First-principles data

[DFT-r2SCAN] BaHgFeAs2 (F222): theoretical E_g = 0.0 eV
[GW (G₀W₀@PBE)] NaNbS2 (P63/mmc): theoretical E_g = 1.0 eV
[DFT-PBE] Cu2GaTlS4 (I-4): theoretical E_g = 0.0 eV
[GW (G₀W₀@PBEsol)] TiSiO4 (Cmmm), +2% biaxial strain in the (001) plane: theoretical E_g = 2.9 eV
[DFT-PBE] LaBiAl2O6 (R32): theoretical E_g = 2.7 eV
[DFT-PBE] SrMoO3 (Pm-3m), at 20 GPa: theoretical E_g = 0.0 eV
[HSE06@PBE] GeSi5N8 (Pm), +1.5% biaxial (001) strain at constant perpendicular cell length: theoretical E_g = 5.1 eV
[GW (G₀W₀@PBE)] HfTiO4 (P-4m2): theoretical E_g = 3.9 eV; vs measured: HfTiO4 (orthorhombic, Pbcn): optical gap = 3.42 eV (nanostructure, nanocrystalline sputtered film, allowed indirect transition, optical transmission)